## CsSnClI2 (Pmmm), +1% biaxial strain in the (001) plane
optB88-vdW results
theoretical band gap: 1.71 eV